Computed values

Crystal; Symmetry; Case; Theory; Remark; net spin magnetic moment per cell [Bohr magnetons]; Maximum site-projected spin moment [Bohr magnetons]
hexagonal Mo₃VTe₈; P6̄m2; antimony substituting for tellurium (Sb_Te) (site 3 of 4), 1 in 24; r²SCAN+rVV10; doubtful: the moment doesn't fit the electron count, so bands are partly filled on this k-mesh; 2.878; 1.240
rhombohedral FeCuBi₂O₆; R3; neutral vacancy on the bismuth sublattice (VBi) (site 2 of 2), 40-atom cell; LDA+U; "not the ground state; doubtful: the moment doesn't fit the electron count, so bands are partly filled on this k-mesh"; 11.19; 3.268
Mn2SCl2; C2/m; Cr substituting for Mn, 1 in 12; LDA; -; 1; 4.413
scheelite-type SrMoO₄; -; rhenium substituting for strontium (ReSr), 1 in 4; r²SCAN; -; 1; 1.288
rhombohedral RbKPb₂I₆; R3; tellurium substituting for iodine (TeI) (site 1 of 2), 1 in 18; vdW-DF-C09; -; 1; 0.817
Mg2Sn2GeO8; C2/m; Ga substituting for Sn, 1 in 4; r²SCAN+D3(BJ)-ATM; -; 1; 0.570
monoclinic Na₅NpO₆; C2/m; chlorine substituting for oxygen (ClO) (site 1 of 2), 1 in 18; PBEsol+U; -; 1; 0.995
Ca3Ga2O6; I4/mmm; N substituting for O (2-fold site), 4.17% N; PBEsol; -; 1; 0.592